At the PBEsol level, LaRhSb (space group Pnma) shows a mean linear thermal expansion at 300 K in the full quasi-harmonic approximation by PBEsol of 13.0 10⁻⁶/K and a share of the other modes' expansion at 300 K that stiffening modes cancel, by PBEsol of 0.0 %.